{"formula": "amorphous InGaZnO4 of low density (5.53 g/cm³)", "case": "Zn atom (bonded to 4 O; 3.14 Å from the defect) at an O vacancy (charge 0; the missing O was bonded to 1 Ga and 2 Zn; nearest metals Ga at 1.4 Å, Zn at 1.8 Å, Ga at 2.9 Å, Zn at 3.1 Å and Ga at 3.8 Å)", "xc": "HSE06 on r²SCAN geometries", "remark": "such values missed their lab check; a learned potential made the glass", "⁶⁷Zn quadrupolar coupling constant C_Q [MHz]": 35.2}
{"formula": "alpha-aluminum(III) oxide", "case": "Si replacing Al (Si_{Al}), charge 0, spin 1/2, about C3 symmetry", "xc": "HSE06 hybrid DFT", "remark": "this charge is never the stable one", "summed spin population Σρ(Al) [electrons]": 0.03, "summed spin population Σρ(O) [electrons]": 0.46, "summed spin population Σρ(Si) [electrons]": 0.51}